With r2SCAN with spin–orbit coupling, we obtain for Rb3VO3Se (space group P21/m) a spin splitting of the valence band of 0.00 meV, a valence-band linear Rashba/Dresselhaus spin-splitting coefficient of 0.00 eV Å, a CB spin splitting of 0.00 meV and a conduction band spin splitting parameter α$_c$ of 0.00 eV Å. With r2SCAN with spin–orbit coupling, we obtain for Na1 Se1 Te1 Y1 (space group R3m, No. 160) a spin splitting of the valence band of 0.00 meV and a CB spin splitting of 0.00 meV. Calculations on C$_{12}$H$_{10}$CdN$_6$O$_3$ (space group P-1, No. 2) with r2SCAN with spin–orbit coupling yield a spin splitting of the valence band of 0.00 meV, a valence-band linear Rashba/Dresselhaus spin-splitting coefficient of 0.00 eV Å, a CB spin splitting of 0.00 meV and a conduction band spin splitting parameter α$_c$ of 0.00 eV Å. Calculations on SrCa2MgBr8 (space group P2/m) with r2SCAN with spin–orbit coupling yield a spin splitting of the valence band of 0.00 meV, a valence-band linear Rashba/Dresselhaus spin-splitting coefficient of 0.00 eV Å, a CB spin splitting of 0.00 meV and a conduction band spin splitting parameter α$_c$ of 0.00 eV Å. With r2SCAN with spin–orbit coupling, we obtain for BWO (space group C2/m, No. 12) a spin splitting of the valence band of 0.00 meV, a valence-band linear Rashba/Dresselhaus spin-splitting coefficient of 0.00 eV Å, a CB spin splitting of 0.00 meV and a conduction band spin splitting parameter α$_c$ of 0.00 eV Å. With r2SCAN with spin–orbit coupling, we obtain for Cs3Rb2InCl6 (space group C2/m) a spin splitting of the valence band of 0.00 meV, a valence-band linear Rashba/Dresselhaus spin-splitting coefficient of 0.00 eV Å, a CB spin splitting of 0.00 meV and a conduction band spin splitting parameter α$_c$ of 0.00 eV Å. With r2SCAN with spin–orbit coupling, we obtain for strontium metavanadate (space group C2/m, No. 12) a spin splitting of the valence band of 0.00 meV, a valence-band linear Rashba/Dresselhaus spin-splitting coefficient of 0.00 eV Å, a CB spin splitting of 0.00 meV and a conduction band spin splitting parameter α$_c$ of 0.00 eV Å. Calculations on Cl1 H3 O1 (space group R3m, No. 160) with r2SCAN with spin–orbit coupling yield a spin splitting of the valence band of 0.00 meV and a CB spin splitting of 0.00 meV.